Computed values

According to TASK, the (11-20) facet of KClF6 (R-3) (slab thickness = 11.2 Å) has an ionisation energy of 8.4 eV.